Calculated properties

Within HSE, N on O's site in amorphous InGaZnO4 of low density (5.24 g/cm³) (at an O site originally bonded to Ga at 1.82 Å, Zn at 1.90 Å, In at 2.11 Å) (remark: a learned potential made the glass; not checked against measurements, and a related check on crystals missed; a single hole may be bound too weakly; one site in one model) is found to have a (+/0) thermodynamic transition level below the conduction band edge of 1.56 eV and a (+/0) thermodynamic transition level above the valence band edge of 1.10 eV.